Calculated properties

HSE06 run on cubic diamond (C), La on a lattice site, net charge -1 e (remark: from a small supercell, whose images affect the defect strongly) finished: distance from La to C (the 4 nearest C) = 2.03 Å, stretching force constant between La and C (the 4 nearest C) = 23.2 eV/Å²
r2SCAN run on beta-SiC, La-on-Si substitution, zero net charge, N↑ − N↓ = 1 finished: distance from La to C (the nearest C) = 2.29 Å, stretching force constant between La and C (the nearest C) = 8.0 eV/Å², distance from La to C (the 2nd to 4th nearest C) = 2.30 Å, stretching force constant between La and C (the 2nd to 4th nearest C) = 10.0 eV/Å²